First-principles data

GGA-PBEsol gives ordered Ge2.5Si0.5N4 (R-3m, no. 166) a static permittivity of 14.9.
r2SCAN meta-GGA gives NaCdP (F-43m, no. 216) an energy of formation of -0.42 eV per atom.
SevenNet-0 (machine-learned potential) predicts that WMoN (P4/nmm, no. 129) (same cell size and shape as VMoN) has a lowest optical phonon at the zone centre (negative if imaginary) of 68.80 cm⁻¹.
HSE06 hybrid DFT gives Mg2AsCl (P4/mmm, no. 123) a calculated smallest direct gap of 0.711 eV.